First-principles data

With PBEsol on HSE06 geometries, we obtain for a V(Si)-H(i) pair in 4H-SiC (4H polytype, charge 0, spin 3/2, on the hexagonal site of Si, about C3v symmetry, nucleus: C with 4 Si at 1.88 to 1.89 Å, 2.91 Å from the atom with the most spin, mean of 6 alike) (remark: a state with opposed spins is lower; not HSE06's ground state) an isotropic ¹³C hyperfine coupling a of 5.20 MHz, an axial ¹³C hyperfine coupling b (A∥ = a + 2b) of 1.84 MHz and a net spin on the atom (in its Voronoi cell) of 0.052 electrons.
With rev-vdW-DF2, we obtain for Sn(NMe2)4 adsorbed on bare Ru(0001) (coverage 0.99 per nm², intact) (remark: partly dissociated, with a bond stretched by over 18%; at best metastable, as a reacted form is lower in r2SCAN+rVV10) a shortest bond from adsorbate Sn to surface Ru of 2.80 Å.
Calculations on ZrTe3 (space group P21/m, No. 11) (r2SCAN structure, axes b < a < c) with LAK (remark: without dispersion, so weakly bound layers or chains may lie too far apart) yield a product ρλ of resistivity and mean free path (constant mean free path, from the conductivity's mean over directions) of 44.2 ×10⁻¹⁶ Ω m².
Calculations on interstitial F in rutile TiO2 (space group P42/mnm) (with the pure elements as reservoirs) with HSE06 (remark: a lower state may be missing; not checked against measurements) yield a formation energy with Fermi level at valence band top (charge -1) of 2.51 eV.
Calculations on a C atom (in C5HF6O2; bonded to H and 2 C) of reacted hexafluoroacetylacetone (enol) (split into C5HF6O2 (on Hf) and H (on O)) on surface-hydroxylated m-HfO2(-111) (2.3 OH_t and 2.3 OH_br per nm²) (coverage 0.76 per nm²) with r2SCAN on r2SCAN+rVV10 geometries (remark: other products may be lower) yield a Bader charge of C (ground state) of 0.05 e, a Bader charge of C (with the core hole, counting its charge) of -1.21 e and an adsorbate's gain of Bader electrons with the core hole (which overstates the charge transfer) of 0.15.
Calculations on the gas-phase ion-pair formation e⁻ + AlCl2(NEtMe) → AlCl(NEtMe)⁺ (rearranged) + Cl⁻ + e⁻ with ωB97M-V//ωB97X-D3(BJ) (remark: not checked against measurements) yield a thermochemical threshold energy at 0 K of 8.07 eV.
Calculations on lone hafnium atom on a free-standing one-layer 1H-WS2 membrane with one missing S atom in the top face with r2SCAN+rVV10 (remark: not checked against measurements) yield a barrier to pass through the sheet from where it lands (from above) of 6.38 eV and a barrier to pass through the sheet from where it lands (from below) of 2.74 eV.
With PBEsol ΔSCF on r2SCAN geometries, we obtain for O on N's site next to Si on Al's site in wurtzite AlN (space group P63mc) (charge 0, atom: Al with 1 O at 1.81 Å and 3 N at 1.89 to 1.91 Å, 1.8 Å from the defect) (remark: such values missed their lab check, which had only other elements) a core-level Al 2p binding-energy shift (relative to the perfect crystal) of 0.18 eV.
With r2SCAN+rVV10, we obtain for AlMe3 adsorbed on amorphous SiO2 with 2.1 OSiMe3 and 2.1 OH per nm² (coverage 0.69 per nm², intact) (remark: distant slab atoms move, so it may depend on the cell's size; one small patch, and a learned potential made the glass; the surface is metastable, as it has a lower form) a deformation energy of the surface of 0.23 eV, a deformation energy of the adsorbate of 0.30 eV, an interaction energy of the deformed adsorbate and surface of -1.66 eV and a nonlocal dispersion term of the adsorption energy of -0.40 eV.
Calculations on the gas-phase dissociative electron attachment e⁻ + Sb(vinyl)Cl2 → Sb(vinyl)Cl + Cl⁻ with B2GP-PLYP-D3(BJ)//ωB97X-D3(BJ) (remark: not checked against measurements) yield a thermochemical threshold energy at 0 K of -0.17 eV.
With binary-encounter-Bethe (BEB) theory on Hartree-Fock orbitals with an ωB97M-V threshold, we obtain for gaseous ZrCp(NMe2) (name: (cyclopentadienyl)(dimethylamido)zirconium) (remark: not checked against measurements; Hartree-Fock's electronic state may differ from DFT's) a total electron-impact ionization cross section at 8 eV of 1.02 Å², a total electron-impact ionization cross section at 10 eV of 2.32 Å², a total electron-impact ionization cross section at 12 eV of 3.99 Å², a total electron-impact ionization cross section at 15 eV of 6.42 Å², a total electron-impact ionization cross section at 20 eV of 11.2 Å² and a total electron-impact ionization cross section at 30 eV of 18.1 Å².
With B3LYP-D4/C-PCM, we obtain for the reaction of the HF2⁻ anion with Ge(SiH3)(OH)2–SiH3 (model compound for SiGe) that cleaves the Ge–Si linkage in water (2 further explicit waters, etchant at 1 mol/L, associative path) (remark: this method missed its lab check; ωB97M-V's barriers for Ge and SiGe are far above those from measured etch rates) a Gibbs energy rise at 25 °C (between the two points that set ωB97M-V's barrier) of 148.5 kJ/mol.
With r2SCAN, we obtain for sigma-5 (310)[001] symmetric tilt grain boundary in fcc Ir with W impurity (substituting for Ir 0.6 Å from the boundary plane, one solute atom per 0.94 nm²) (remark: this method missed its lab check) a segregation energy from a substitutional site in bulk Ir (negative if bound) of 0.51 eV.
Calculations on an H atom (of a hydroxyl; nearest O at 0.967 and 2.58 Å; its O has Zn at 1.99 Å (which has 4 O), Zn at 2.03 Å (4 O), Zn at 2.09 Å (4 O)) at interstitial H (charge +1; as a hydroxyl; nearest metals Zn at 2.5 Å, Zn at 2.5 Å, Zn at 2.5 Å, Ga at 3.2 Å and Ga at 3.2 Å) in amorphous In-Ga-Zn oxide (In:Ga:Zn = 1:2:1) with LAK on r2SCAN geometries (remark: such values missed their lab check, which had only other elements; a learned potential made the glass) yield a quadrupole coupling C_Q of ²H of 0.299 MHz and a field-gradient asymmetry η of 0.01.
Calculations on an O atom (bonded to 2 In and 1 Ga; 3.70 Å from the defect) at interstitial H (charge -1; as a hydroxyl; nearest metals In at 2.7 Å, In at 2.7 Å, In at 2.9 Å, In at 3.0 Å and Ga at 3.0 Å) in amorphous 3:1:1 indium-gallium-zinc oxide with r2SCAN (remark: not checked against measurements; a learned potential made the glass; metals trap two of the electrons, and in HSE06 such forms are almost never as stable as charge +1; without the cell's charged background, about 0.2 eV higher per unit of positive charge; with the core hole its sign may differ) yield an initial-state O 1s binding-energy shift (relative to its element's mean in the defect-free film) of 0.31 eV and an initial-state O 1s binding-energy shift (relative to the same atom without the defect) of 0.08 eV.
Calculations on HF-induced splitting of GaCl2(H2O)-SbH2 (GaSb model cluster) at its Ga–Sb bond under aqueous conditions (3 further explicit waters, etchant at 1 mol/L, a path on which the metal first binds the new group) with ωB97M-V/C-PCM//B3LYP-D4 (remark: this method missed its lab check; the change with temperature is unreliable; the metal has fewer neighbors than in many solids, so may react far more easily than its film; the metal may hold too few waters; ωB97M-V's barriers on metals are below measured ones) yield a log10 of the Eyring rate per bond in s⁻¹ (80 °C, 1 mol/L of etchant) of -2.1.